| Crystal | Case | Theory | Remark | ΔE of dissociation at 0 K [eV] |
|---|---|---|---|---|
| anion dissociation (SnO2⁻ → SnO⁻ + O, gas phase) | - | ωB97M-V//ωB97X-D3(BJ) | not checked against measurements | 3.98 |
| gas-phase dissociation Mo(O)EtCl⁻ (rearranged) → MoEtCl⁻ (rearranged) + O | - | ωB97M-V//ωB97X-D3(BJ) | not checked against measurements | 7.63 |
| the gas-phase dissociation Co(acac)2⁻ → Co(acac)⁻ + acac | acac: acetylacetonato | ωB97M-V//ωB97X-D3(BJ) | not checked against measurements; the double hybrid and the other functionals disagree; a ground state's spin is unsure | 4.27 |
| gas-phase fragmentation [CF2I2]⁺ (rearranged structure) → [CFI2]⁺ + F | - | ωB97M-V//ωB97X-D3(BJ) | not checked against measurements | 2.90 |
| the gas-phase dissociation Zr(OiPr)2⁺ → Zr(OiPr) + OiPr⁺ (rearranged) | - | ωB97M-V//ωB97X-D3(BJ) | not checked against measurements | 4.92 |
| gas-phase dissociation Mo(NtBu)2(NH2)⁻ → Mo(NtBu)(NH2) + NtBu⁻ | - | ωB97M-V//ωB97X-D3(BJ) | not checked against measurements | 5.60 |
| gas-phase dissociation InMe2(OCH2CF3)⁺ → InMe2 + OCH2CF3⁺ (rearranged) | - | ωB97M-V//ωB97X-D3(BJ) | not checked against measurements | 2.83 |
| gas-phase dissociation Al(C5Me5)Me⁺ → AlMe⁺ + C5Me5 | - | ωB97M-V//ωB97X-D3(BJ) | not checked against measurements | 5.02 |
| gas-phase elimination of atomic bromine from ReO3Br⁺ yielding ReO3⁺ | - | ωB97M-V//ωB97X-D3(BJ) | not checked against measurements | 2.33 |
| unimolecular decomposition TiF2(OH)⁻ → OH + TiF2⁻ in vacuum | - | ωB97M-V//ωB97X-D3(BJ) | not checked against measurements | 4.76 |
| gas-phase dissociation Al(acac)2⁻ → Al(acac) + acac⁻ | acac: acetylacetonato | ωB97M-V//ωB97X-D3(BJ) | not checked against measurements; a ground state's spin is unsure; spin-contaminated | 3.00 |
| the gas-phase dissociation CuCl(C2H4)⁻ → CuCl⁻ + C2H4 | - | ωB97M-V//ωB97X-D3(BJ) | not checked against measurements | 0.78 |
| gas-phase dissociation SbMe2(NCO)⁻ → SbMe(NCO)⁻ + CH3 | - | ωB97M-V//ωB97X-D3(BJ) | not checked against measurements | 1.55 |
| gas-phase dissociation AuMe3(PMe3)⁻ (in loosely held pieces) → AuMe2(PMe3) + CH3⁻ | - | ωB97M-V//ωB97X-D3(BJ) | not checked against measurements; the ion is at best metastable; a dipole-bound anion wouldn't show in this basis | 2.30 |
| the gas-phase dissociation ZnH(OMe)⁻ → Zn(OMe)⁻ + H | - | ωB97M-V//ωB97X-D3(BJ) | not checked against measurements; the ion is at best metastable | 1.68 |
| the gas-phase dissociation H3PO4⁺ → PO(OH)2⁺ + OH | parent molecule: phosphoric acid | ωB97M-V//ωB97X-D3(BJ) | not checked against measurements | 2.73 |
| gas-phase dissociation ZnMeCl⁻ → ZnMe + Cl⁻ | - | ωB97M-V//ωB97X-D3(BJ) | not checked against measurements | 1.26 |
| BCl2⁻ + NH3 dissociation channel of gas-phase BCl2(NH3)⁻ (a loose complex of fragments) | - | ωB97M-V//ωB97X-D3(BJ) | not checked against measurements | 0.23 |
| anion dissociation (MoHF⁻ → MoF⁻ + H, gas phase) | - | ωB97M-V//ωB97X-D3(BJ) | not checked against measurements; a ground state's spin is unsure | 2.93 |
| gas-phase formation of O2CH⁻ from Rh(O2CH)⁻ by loss of atomic Rh | - | ωB97M-V//ωB97X-D3(BJ) | not checked against measurements; a ground state's spin is unsure; an atom's spin-orbit lowering may be too small | 1.36 |
| the gas-phase dissociation Ru(EtCp)Et(CO)2⁺ → RuEt(CO)2 + EtCp⁺ | - | ωB97M-V//ωB97X-D3(BJ) | not checked against measurements; a ground state's spin is unsure | 4.23 |
| gas-phase elimination of an atomic chlorine anion from RhOCl2⁻ to leave RhOCl | - | ωB97M-V//ωB97X-D3(BJ) | not checked against measurements | 2.68 |
| the gas-phase dissociation TaCl4(dmp)⁻ → TaCl3(dmp) + Cl⁻ | dmp: 3-dimethylaminopropyl | ωB97M-V//ωB97X-D3(BJ) | not checked against measurements | 2.22 |
| the gas-phase dissociation SnEt2Cl2⁻ → SnEtCl2⁻ + C2H5 | - | ωB97M-V//ωB97X-D3(BJ) | not checked against measurements | 0.75 |